DFT results

We ran r2SCAN+DMFT at 600 K with no U on the anions on Ni3Ga2SbO8 (R-3m, no. 166) (double counting: following, bands: r2scan, kelvin: 600, wavelength: 5000) and found that its paramagnetic gap from the DMFT optics calculation is 0.0 eV, its reflectivity at 5000 nm (DMFT) is 90 %, its α(5000 nm) from DMFT is 21.6 per μm, its ∫σ_DMFT(ω)dω/∫σ_band(ω)dω for ħω below 0.5 eV is 41 %, its solar-weighted absorptance of a smooth, flat surface from dynamical mean-field theory is 79 % and its light transmittance τ_v (metal film, thickness 10 nm, DMFT) is 82 %.
When Mn2FeSi (F-43m) is calculated with r2SCAN+DMFT at 600 K with a fixed double counting, the paramagnetic gap from the DMFT optics calculation is 0.0 eV, the reflectivity at 5000 nm (DMFT) is 63 % and the solar-weighted absorptance of a smooth, flat surface from dynamical mean-field theory is 36 %.
When NbO2 (I4_1/amd, no. 141) (double counting: following, kelvin: 600, wavelength: 633) is calculated with r2SCAN+DMFT at 600 K with no U on the anions, the paramagnetic gap from the DMFT optics calculation is 0.0 eV, the reflectivity at 633 nm (DMFT) is 68 %, the α(633 nm) from DMFT is 32.8 per μm, the ∫σ_DMFT(ω)dω/∫σ_band(ω)dω for ħω below 0.5 eV is 92 %, the DMFT-calculated solar-weighted absorptance of the optically smooth metal is 41 % and the light transmittance τ_v (metal film, thickness 10 nm, DMFT) is 61 %. As measured, NbO2 (I41/a) has a band gap of 0.88 eV.
We ran r2SCAN+DMFT at 600 K with no U on the anions and a fixed double counting on DyFe4Te4 (Cmmm, no. 65) (double counting: fixed, bands: r2scan, kelvin: 600, wavelength: 5000) (remark: 4f levels left out) and found that its paramagnetic gap from the DMFT optics calculation is 0.0 eV, its reflectivity at 5000 nm (DMFT) is 69 %, its α(5000 nm) from DMFT is 13.6 per μm, its ∫σ_DMFT(ω)dω/∫σ_band(ω)dω for ħω below 0.5 eV is 28 %, its solar-weighted absorptance of a smooth, flat surface from dynamical mean-field theory is 62 % and its light transmittance τ_v (metal film, thickness 10 nm, DMFT) is 45 %.